| compound | space group | method | width of the hyperbolic region [eV] | mean imaginary part of the interband dielectric function from 800 to 2500 nm |
|---|---|---|---|---|
| CdBiSb | P-1 | r2SCAN+rVV10 | 0.00 | 41 |
| Sr3Ag4In4 | Immm | DFT-r2SCAN | 0.00 | 35 |
| Ca2Ni3PdAs4 | P-4m2 | DFT-r2SCAN | 0.00 | 38 |
| Ag8Ga2Al3 | C2/m | DFT-r2SCAN | 0.00 | 50 |
| LiRhSn4 | I4/mcm | DFT-r2SCAN | 0.00 | 41 |
| Ba2In3Ga4Al | P-4m2 | DFT-r2SCAN | 0.08 | 28 |
| Ba2Pt3AuSb4 | P-4m2 | r2SCAN+rVV10 | 0.00 | 26 |
| SrAl8 | I4/mmm | DFT-r2SCAN | 0.00 | 81 |
| La3Rh7Cu2 | R-3m | DFT-r2SCAN | 0.00 | 57 |
| NiRh2ZnC | P4/mmm | DFT-r2SCAN | 0.00 | 44 |
| Mg2In9Sn | P4/mmm | DFT-r2SCAN | 0.00 | 98 |
| BaZn2Sn2 | I4/mmm | DFT-r2SCAN | 0.33 | 26 |
| PdPtGa4 | P4/mmm | DFT-r2SCAN | 0.00 | 18 |
| Nb2V3Mo3 | Immm | DFT-r2SCAN | 0.00 | 47 |
| LaCuSbO | P4/nmm | DFT-r2SCAN | 0.67 | 7.3 |
| Ca3Ir2Ge3 | Cmcm | DFT-r2SCAN | 0.00 | 29 |
| ErCo3Si2 | Imma | DFT-r2SCAN | 0.00 | 35 |
| Mg5Au4Ga | P4/mmm | DFT-r2SCAN | 0.00 | 39 |
| Mg6Pt5Ga | Immm | DFT-r2SCAN | 0.00 | 39 |
| CaMg2Al9 | R-3m | DFT-r2SCAN | 0.00 | 78 |
| GeIrSe4 | C2/m | r2SCAN+rVV10 | 0.00 | 9.4 |
| GeTeSe | Immm | r2SCAN+rVV10 | 0.51 | 1.5 |
| Sr2MgPt2 | Immm | DFT-r2SCAN | 0.00 | 22 |
| Ba2MgAu3Ge4 | P-4m2 | DFT-r2SCAN | 0.00 | 27 |
| Sr2Zn4In3Ge | P-4m2 | DFT-r2SCAN | 0.00 | 31 |
| La3Pd2Cu4 | C2/m | DFT-r2SCAN | 0.00 | 34 |
| Mg2Pd2In | R-3m | DFT-r2SCAN | 0.00 | 13 |
| InSn2Bi | Pmmn | r2SCAN+rVV10 | 0.00 | 67 |
| YbPtIn | P-62m | DFT-r2SCAN | 0.00 | 49 |
| Mg3Rh2In2 | R-3m | DFT-r2SCAN | 0.00 | 23 |
| Sr2ZnBi5 | I4mm | r2SCAN+rVV10 | 0.00 | 51 |
| MgRh3Zn2 | P4/mmm | DFT-r2SCAN | 0.00 | 19 |